* CuGa2SiN4 (P-6m2, no. 187), Al atom occupying a Si lattice site, 1 in 4: MACE-MPA-0 (machine-learned potential) ΔE_sub -0.47 eV
* Cu3Au-type TiPt3(111), 9.0 Å film: optB88-vdW DOS near E_F (about ±0.2 eV) 0.520 states/eV per atom